Computed values

We ran r²SCAN on the 11 O atoms (those within 4 Å of the defect) at an O vacancy (charge +2; the missing O was bonded to 1 Ga and 2 Zn; nearest metals Zn at 2.2 Å, Ga at 2.5 Å, Zn at 2.8 Å, Ga at 3.1 Å and Ga at 3.5 Å) in am-InGaZnO$_4$ (remark: not checked against measurements; a learned potential made the glass; without the cell's charged background, about 0.2 eV higher per unit of positive charge) and found that its mean initial-state O 1s binding-energy shift (relative to the same atoms without the defect) is 0.16 eV.